Calculated properties

According to DFT (LDA), the (11-20) Fe3CoPtNi surface (P3m1) (film thickness 7.9 Å) has a surface energy of 2.6 J/m2.